First-principles data

At the PBEsol level, a neutral vacancy on the Zn sublattice in ZnNi9Ti2 (P4/mmm, tetragonal) (supercell size: 48 atoms) shows a density of states within about 0.4 eV of the Fermi level of 0.905 states/eV per atom, a spin polarisation near the Fermi level of -22.49 %, a net spin moment of the cell of 5.492 μB and a largest spin moment on one atom of 0.447 μB.

According to HSE06, a (110)-oriented surface of AlCuCr (P4/nmm, tetragonal) (film thickness 8.3 Å) has a theoretical band gap of 0.00 eV.

At the r2SCAN level, the (11-20) surface of CsLaTe2 (R-3m) (9.4 Å film) shows a surface energy of 0.42 J/m2.

According to r2SCAN, a neutral H interstitial defect in PdPt2Ti2 (P4/mbm, tetragonal) (30-atom cell, chemical potentials of the pure elements) has a formation energy of 0.08 eV.

According to PBEsol+DMFT, neutral antisite La on the Mn sublattice in Ir3MnLa2 (R-3m, rhombohedral) (supercell size: 24 atoms) has a largest lasting moment of a d shell in the paramagnet of 3.222 μB and a largest instantaneous moment of a d shell of 3.472 μB.

According to r2SCAN, a neutral Bi vacancy (site 1 of 3) in Bi2S3 (P-1) (30-atom cell, Bi-rich) has a formation energy of 2.89 eV.

According to PBEsol, Cu6La2P3 (P31m, trigonal) has a density of states within about 0.4 eV of the Fermi level of 0.411 states/eV per atom.

According to PBEsol, a (110) slab of Bi4CuAu5 (roughly 12 Å in thickness, outermost Bi sites occupied by Sb) has a work function of 4.60 eV.

At the PBEsol level, a neutral vacancy on the Ir sublattice in IrLa4Se2S (P2/m, monoclinic) (supercell size: 32 atoms) shows a density of states within about 0.4 eV of the Fermi level of 0.703 states/eV per atom.

According to optB88-vdW, a neutral Ba vacancy in BaAgSn (P4/nmm) (24-atom cell) has a density of states within about 0.4 eV of the Fermi level of 0.718 states/eV per atom.

According to rVV10, a nanosheet of BiSb3S3Te3 (Pm, monoclinic) (1L nanosheet) has a cleavage energy of 0.38 J/m2.

At the r2SCAN level, Sn4SbAs2 (I-42m, tetragonal) shows a density of states within about 0.2 eV of the Fermi level of 0.322 states/eV per atom.

According to r2SCAN, Nb substituting for Rh in PdRhSe3 (R-3) (1 in 6) has a substitution energy of -0.76 eV.

According to r2SCAN+D3(BJ), Ru substituting for Os in BaOsO3 (Pm-3m) (1 in 7) has a density of states within about 0.4 eV of the Fermi level of 0.331 states/eV per atom, a spin polarisation near the Fermi level of -27.32 %, a net spin moment of the cell of 13.03 μB and a largest spin moment on one atom of 1.070 μB.

According to MACE-MPA-0 (machine-learned potential), neutral antisite Ag on the Ni sublattice (next to 6 Te) in AgNi2Te3 (P-3m1, trigonal) (36-atom cell, chemical potentials of the pure elements) has a formation energy of 0.56 eV.

At the PBEsol level, a (110) slab of Fe4Ge (roughly 9 Å in thickness, outermost Fe sites occupied by Mo) shows a work function of 4.33 eV.

According to PBEsol, a (010)-oriented surface of Pd2CoHf6 (Amm2, orthorhombic) (film thickness 20.6 Å) has a work function of 4.26 eV.

According to HSE06, the (001) surface of Rb2CuCl2Br2 (Cmce) (10.7 Å film) has an ionization energy of 7.18 eV.

At the HSE06 level, a (010)-oriented surface of Bi3AsTe3 (P21/m, monoclinic) (film thickness 6.5 Å) (remark: doubtful: it includes the strain energy of another functional's geometry) shows a surface energy of 0.32 J/m2.

According to r2SCAN+D3(BJ), neutral antisite Mg on the Ta sublattice (site 2 of 2) in Ta2ZrMgO8 (P2, monoclinic) (supercell size: 24 atoms) has a net spin moment of the cell of 3 μB and a largest spin moment on one atom of 0.771 μB.

According to HSE06, neutral antisite Hg on the Se sublattice (next to 4 Hg) in Hg5CdSe2Te4 (Cm, monoclinic) (supercell size: 36 atoms) has a theoretical widest gap near the Fermi level of 0.553 eV and a theoretical gap between filled and empty levels of 0.000 eV.

According to r2SCAN+D3(BJ), a sheet of In2Sb2S3Te3 (Pm) (2 layers) has a density of states within about 0.2 eV of the Fermi level of 0.179 states/eV per atom.

At the PBEsol level, a (100)-oriented surface of Sc2KRbAs2O (I4mm, tetragonal) (film thickness 6.5 Å) shows a theoretical band gap of 0.00 eV.

At the HISS level, a (100)-oriented surface of MoV8 (I4/mmm, tetragonal) (film thickness 13.4 Å) (remark: doubtful: it includes the strain energy of another functional's geometry) shows a surface energy of 2.68 J/m2.